Q: What does HSE06 give for CdCu₂Se₄Si (#31) (+2.25% shear strain between [100] and [001])?
A: The ⟨d_NN⟩ is 2.370 Å, the smallest first-neighbour distance of copper is 2.426 Å and the longest center-to-vertex distance in the Cu coordination polyhedron is 2.475 Å.

Task: estimate the r2SCAN+rVV10 result for PtS₃Se₃Ti₂ (#156) (on the lattice of PtZr2S3Se3).
Answer: ⟨d_NN⟩ 2.496 Å and Ti-site bond length averaged over the 6 nearest neighbours 2.540 Å

Task: estimate the r2SCAN result for Al₆N₈SiZn (#111) (on the lattice of ZnGa6SiN8).
Answer: ⟨d_NN⟩ 1.871 Å and Al-site bond length averaged over the 4 nearest neighbours 1.935 Å

Q: What does r2SCAN give for AlInPSb (#160) (on the lattice of GaAlPSb)?
A: The ⟨d_NN⟩ is 2.466 Å and the In-site bond length averaged over the 4 nearest neighbours is 2.603 Å.

Task: estimate the r2SCAN result for IrRuSc₂ (#123) (on the lattice of Sc2RuNi).
Answer: ⟨d_NN⟩ 2.745 Å and Ir-site bond length averaged over the 8 nearest neighbours 2.761 Å

Task: estimate the r2SCAN result for AlCTi₃ (#221) (+2.25% uniaxial strain along [110], other dimensions held).
Answer: ⟨d_NN⟩ 2.266 Å, smallest first-neighbour distance of carbon 2.084 Å and longest center-to-vertex distance in the C coordination polyhedron 2.107 Å

Q: What does PBEsol give for SnTe (#131) (on the lattice of PtTe)?
A: The ⟨d_NN⟩ is 2.593 Å and the Sn-site bond length averaged over the 4 nearest neighbours is 2.593 Å.

Q: What does HSE06 give for PbSSe₂TeZn₃ (#8) (on the lattice of CdZn3Se2STe)?
A: The ⟨d_NN⟩ is 2.469 Å and the Pb-site bond length averaged over the 4 nearest neighbours is 2.844 Å.

Task: estimate the r2SCAN result for AlN₂Sc (#8) (on the lattice of GaAlN2).
Answer: ⟨d_NN⟩ 1.873 Å and Sc-site bond length averaged over the 4 nearest neighbours 2.002 Å

Task: estimate the r2SCAN result for GaSb-I (+3% biaxial strain in the (110) plane, other dimensions held).
Answer: ⟨d_NN⟩ 2.695 Å, smallest first-neighbour distance of gallium 2.695 Å and longest center-to-vertex distance in the Ga coordination polyhedron 2.722 Å

Q: What does r2SCAN give for BaCd₅ (#191) (on the lattice of BaAg5)?
A: The ⟨d_NN⟩ is 2.934 Å and the average distance from the Cd site to its first coordination shell is 2.874 Å.

Task: estimate the HSE06 result for Al₄CdP₄Te (#160) (on the lattice of CdAl4P4Se).
Answer: ⟨d_NN⟩ 2.383 Å and Te-site bond length averaged over the 4 nearest neighbours 2.687 Å

Q: What does HSE06+D3 give for 3R-MoS2 (R3m) (+2.4% shear strain between [1-100] and [0001])?
A: The ⟨d_NN⟩ is 2.380 Å, the smallest first-neighbour distance of sulfur is 2.380 Å and the longest center-to-vertex distance in the S coordination polyhedron is 2.382 Å.

Task: estimate the r2SCAN result for AsNi₅Si (#123) (+1% uniaxial strain along [001], other dimensions held).
Answer: ⟨d_NN⟩ 2.380 Å, smallest first-neighbour distance of nickel 2.356 Å and longest center-to-vertex distance in the Ni coordination polyhedron 2.533 Å

Task: estimate the r2SCAN result for GeRu₂Ti (#225) (+5.4% shear strain between [110] and [001]).
Answer: ⟨d_NN⟩ 2.547 Å, smallest first-neighbour distance of titanium 2.551 Å and longest center-to-vertex distance in the Ti coordination polyhedron 2.679 Å

Task: estimate the r2SCAN result for AsNbSi (#129) (-3% biaxial strain in the (110) plane, other dimensions held).
Answer: ⟨d_NN⟩ 2.540 Å, smallest first-neighbour distance of niobium 2.609 Å and longest center-to-vertex distance in the Nb coordination polyhedron 2.738 Å

Q: What does r2SCAN give for BaCu₂S₄Si (#121) (on the lattice of SrCu2SiS4)?
A: The ⟨d_NN⟩ is 2.291 Å and the Ba-site bond length averaged over the 4 nearest neighbours is 2.998 Å.

Q: What does r2SCAN give for Ge₂HfO₈Pb (#10) (on the lattice of HfSnGe2O8)?
A: The ⟨d_NN⟩ is 1.908 Å and the Pb-site bond length averaged over the 6 nearest neighbours is 2.107 Å.

Q: What does PBEsol give for Br₅NiRb₂ (#107) (on the lattice of Cs2NiBr5)?
A: The ⟨d_NN⟩ is 2.687 Å and the Rb-site bond length averaged over the 10 nearest neighbours is 3.692 Å.

Q: What does r2SCAN give for CuGaLaSr (#216) (on the lattice of CaLaCuGa)?
A: The ⟨d_NN⟩ is 3.171 Å and the Sr-site bond length averaged over the 8 nearest neighbours is 3.171 Å.

Q: What does r2SCAN give for AsTe₂ (#12) (+1.5% shear strain between [001] and [010])?
A: The ⟨d_NN⟩ is 2.683 Å, the smallest first-neighbour distance of tellurium is 2.612 Å and the longest center-to-vertex distance in the Te coordination polyhedron is 3.252 Å.

Task: estimate the r2SCAN+D3(BJ) result for CdI2-type HfSe₂ (-2.4% uniaxial strain along [11-20], other dimensions held).
Answer: ⟨d_NN⟩ 2.646 Å, smallest first-neighbour distance of selenium 2.646 Å and longest center-to-vertex distance in the Se coordination polyhedron 2.664 Å

Q: What does r2SCAN give for AgLiMg₂ (#225) (on the lattice of Mg2PtAg)?
A: The ⟨d_NN⟩ is 2.782 Å and the Li-site bond length averaged over the 8 nearest neighbours is 2.782 Å.

Q: What does r2SCAN give for Br₂CdF₂Rb₂ (#139) (on the lattice of Rb2CdF2Cl2)?
A: The ⟨d_NN⟩ is 2.590 Å and the average distance from the Br site to its first coordination shell is 2.663 Å.